## Sc2CuGa3 (11-20) [P3m1, No. 156], 4.2 Å film
DFT (r2SCAN) results
WF: 4.25 eV